DFT results

TiTa2B4 (space group Immm) by PBEsol → mean density of states in a window of roughly ±0.4 eV centred on EF 0.190 states/eV per atom
Ti5CuSb2 (space group C2/c), neutral Sb-on-Cu antisite, 32-atom cell, from the pure elements by SOGGA (remark: doubtful: it includes the strain energy of another functional's geometry) → defect formation enthalpy ΔHf -1.88 eV